Simulation summary

r²SCAN predicts that half-Heusler TiNiGe (at 3 GPa) has an average electron effective mass of 0.92 m_e.
DFT-LDA predicts that YGaN2 (space group P3m1) has an average electron effective mass of 0.15 m_e.
revTPSS predicts that zincblende carborundum has an average electron effective mass of 0.28 m_e. Experiment gives SiC (F-43m) an electron mass of 0.32 m_e (3C, conductivity).
GGA-PBE gives titanium orthosilicate (space group No. 82) (on the lattice of GeSiO4) an average electron effective mass of 3.52 m_e.
GGA-PBEsol gives ordered Al0.5Ga0.5N (space group No. 115) an average electron effective mass of 0.23 m_e.
GGA-PBEsol predicts that wurtzite beryllium monoxide (at 12 GPa) has an average electron effective mass of 0.63 m_e.
DFT-LDA gives lithium zirconium nitride (space group No. 164) (+1.6% biaxial strain in the (0001) plane, other dimensions held) an average electron effective mass of 0.77 m_e.
r²SCAN gives InB2N3 (space group No. 156) an average electron effective mass of 0.34 m_e.
GGA-PBEsol gives ordered Hg0.5Zn0.5S (space group No. 156) an average electron effective mass of 0.06 m_e.
GFN1-xTB (tight binding) gives cubic boron monoarsenide (+4.5% uniaxial strain along [111]) an average electron effective mass of 0.37 m_e.
r²SCAN gives cristobalite-type boron orthophosphate (+0.5% biaxial strain in the (001) plane) an average electron effective mass of 0.56 m_e.
DFT-LDA predicts that ordered Ga0.5Al0.5Sb (space group No. 122) has an average electron effective mass of 0.04 m_e.
optB88-vdW predicts that B1 calcium monoselenide (at 1.5 GPa) has an average electron effective mass of 0.39 m_e.
r²SCAN predicts that MgTe (space group F-43m) has an average electron effective mass of 0.19 m_e.
GGA-PBEsol predicts that Sc2InAlN4 (space group R-3m) has an average electron effective mass of 0.53 m_e.
GGA-PBEsol gives RbKMg2F6 (space group No. 225) an average electron effective mass of 0.49 m_e.